tetragonal intermetallic V5Mn4Ga [P4/mmm, no. 123] was studied in r²SCAN, where its elastic constant (C11) equals 170 GPa, its elastic constant (C12) equals 38.7 GPa, its elastic constant (C13) equals 72.3 GPa, its elastic constant (C33) equals 156 GPa, its elastic constant (C44) equals 89.2 GPa and its elastic constant (C66) equals 88.8 GPa. rhombohedral ZrTiCN [R3m, no. 160] was studied in r²SCAN, where its elastic constant (C11) equals 496 GPa, its elastic constant (C12) equals 131 GPa, its elastic constant (C13) equals 140 GPa, its elastic constant (C33) equals 492 GPa, its elastic constant (C44) equals 188 GPa and its elastic constant (C14) equals 1.3 GPa. monoclinic hafnium zirconium carbide Hf5ZrC6 [C2/m, no. 12] was studied in r²SCAN, where its elastic constant (C44) equals 196 GPa, its elastic constant (C55) equals 195 GPa, its elastic constant (C66) equals 189 GPa, its elastic constant (C15) equals -7.9 GPa, its elastic constant (C25) equals 8.4 GPa and its elastic constant (C35) equals 0.4 GPa. Within r²SCAN, monoclinic Y4CuSe2S [P2/m, no. 10] is found to have an elastic constant (C44) of 50.9 GPa, an elastic constant (C55) of 50.3 GPa, an elastic constant (C66) of 41.8 GPa, an elastic constant (C15) of -18.5 GPa, an elastic constant (C25) of 24.3 GPa and an elastic constant (C35) of -1.1 GPa. Sr5Al2Si7 [C2/m] was studied in r²SCAN, where its elastic constant (C11) equals 95.7 GPa, its elastic constant (C12) equals 23.7 GPa, its elastic constant (C13) equals 29.8 GPa, its elastic constant (C22) equals 90.9 GPa, its elastic constant (C23) equals 26.5 GPa and its elastic constant (C33) equals 97.9 GPa. orthorhombic copper platinum silicide Cu2PtSi [Immm, no. 71] was studied in r²SCAN, where its elastic constant (C11) equals 222 GPa, its elastic constant (C12) equals 227 GPa, its elastic constant (C13) equals 151 GPa, its elastic constant (C22) equals 274 GPa, its elastic constant (C23) equals 118 GPa and its elastic constant (C33) equals 261 GPa. Within r2SCAN+rVV10, triclinic calcium bismuth fluoride CaBi2F12 [P-1, no. 2] is found to have an elastic constant (C44) of 11.9 GPa, an elastic constant (C55) of 16.1 GPa, an elastic constant (C66) of 7.1 GPa, an elastic constant (C14) of 3.8 GPa, an elastic constant (C15) of -1.8 GPa and an elastic constant (C16) of -0.9 GPa. Within r²SCAN, orthorhombic intermetallic Sr4Au3Sn [Pmm2, no. 25] is found to have an elastic constant (C11) of 47.4 GPa, an elastic constant (C12) of 35.1 GPa, an elastic constant (C13) of 28.0 GPa, an elastic constant (C22) of 62.7 GPa, an elastic constant (C23) of 27.7 GPa and an elastic constant (C33) of 65.0 GPa. C4H5BrN2S [Pca21] was studied in r2SCAN+rVV10, where its elastic constant (C44) equals 10.6 GPa, its elastic constant (C55) equals 1.1 GPa and its elastic constant (C66) equals 0.1 GPa. monoclinic zirconium manganese carbide Zr2Mn2C3 [C2/m, no. 12] was studied in r²SCAN, where its elastic constant (C11) equals 328 GPa, its elastic constant (C12) equals 78.8 GPa, its elastic constant (C13) equals 80.7 GPa, its elastic constant (C22) equals 333 GPa, its elastic constant (C23) equals 36.3 GPa and its elastic constant (C33) equals 333 GPa. Within r2SCAN+U+rVV10, monoclinic potassium sodium iron chloride K3NaFeCl6 [C2/c, no. 15] (remark: elastically unstable) is found to have an elastic constant (C11) of 43.2 GPa, an elastic constant (C12) of 15.7 GPa, an elastic constant (C13) of 15.9 GPa, an elastic constant (C22) of 39.6 GPa, an elastic constant (C23) of 13.9 GPa and an elastic constant (C33) of 42.5 GPa. Within r²SCAN, monoclinic lanthanum iron nitride La2FeN3 [C2/c, no. 15] is found to have an elastic constant (C46) of -3.1 GPa. orthorhombic intermetallic LaRuIn2 [Cmcm, no. 63] was studied in r²SCAN, where its elastic constant (C44) equals 51.8 GPa, its elastic constant (C55) equals 63.8 GPa and its elastic constant (C66) equals 6.6 GPa. Within r2SCAN+rVV10, triclinic C10H13NO6 [P1, no. 1] is found to have an elastic constant (C24) of -1.6 GPa, an elastic constant (C25) of -0.2 GPa, an elastic constant (C26) of 11.5 GPa, an elastic constant (C34) of -2.5 GPa, an elastic constant (C35) of 2.3 GPa and an elastic constant (C36) of 1.5 GPa. monoclinic lithium strontium cobalt fluoride LiSrCoF6 [P2_1/c, no. 14] was studied in r2SCAN+U, where its elastic constant (C44) equals 29.7 GPa, its elastic constant (C55) equals 39.8 GPa, its elastic constant (C66) equals 28.0 GPa, its elastic constant (C15) equals 13.8 GPa, its elastic constant (C25) equals -10.3 GPa and its elastic constant (C35) equals 1.1 GPa. triclinic CH4O7P2Pu [P-1, no. 2] was studied in r2SCAN+rVV10, where its elastic constant (C11) equals 111 GPa, its elastic constant (C12) equals 29.6 GPa, its elastic constant (C13) equals 35.7 GPa, its elastic constant (C22) equals 121 GPa, its elastic constant (C23) equals 37.5 GPa and its elastic constant (C33) equals 122 GPa. orthorhombic iridium tetrafluoride [P2_12_12_1, no. 19] was studied in r²SCAN, where its elastic constant (C11) equals 71.4 GPa, its elastic constant (C12) equals 28.5 GPa, its elastic constant (C13) equals 32.4 GPa, its elastic constant (C22) equals 67.5 GPa, its elastic constant (C23) equals 33.4 GPa and its elastic constant (C33) equals 72.9 GPa. trigonal intermetallic Mg3RhCu2 [P-3m1, no. 164] was studied in r²SCAN, where its elastic constant (C11) equals 169 GPa, its elastic constant (C12) equals 63.7 GPa, its elastic constant (C13) equals 45.5 GPa, its elastic constant (C33) equals 179 GPa, its elastic constant (C44) equals 30.6 GPa and its elastic constant (C14) equals 27.0 GPa. triclinic yttrium nickel manganese oxide Y4NiMn3O12 [P-1, no. 2] was studied in r2SCAN+U, where its elastic constant (C24) equals -3.2 GPa, its elastic constant (C25) equals -0.6 GPa, its elastic constant (C26) equals -1.6 GPa, its elastic constant (C34) equals -1.3 GPa, its elastic constant (C35) equals 6.9 GPa and its elastic constant (C36) equals 15.7 GPa. Within r²SCAN, Sr6PdAu2 [Pnnm] is found to have an elastic constant (C44) of 9.7 GPa, an elastic constant (C55) of 8.6 GPa and an elastic constant (C66) of 7.5 GPa. Within r²SCAN, Sr2LuBiO6 [P21/c] is found to have an elastic constant (C46) of 2.6 GPa. Within r²SCAN, La3Co2Sn7 [Cmmm] is found to have an elastic constant (C44) of 36.1 GPa, an elastic constant (C55) of 50.8 GPa and an elastic constant (C66) of 34.8 GPa. La2Ru3B5 [C2] was studied in r²SCAN, where its elastic constant (C44) equals 97.0 GPa, its elastic constant (C55) equals 41.0 GPa, its elastic constant (C66) equals 51.8 GPa, its elastic constant (C15) equals -9.2 GPa, its elastic constant (C25) equals 2.4 GPa and its elastic constant (C35) equals -21.7 GPa. Ag3ZnSn [P21/m] was studied in r²SCAN, where its elastic constant (C44) equals 31.6 GPa, its elastic constant (C55) equals 35.6 GPa, its elastic constant (C66) equals 23.0 GPa, its elastic constant (C15) equals -1.8 GPa, its elastic constant (C25) equals -0.6 GPa and its elastic constant (C35) equals 5.8 GPa.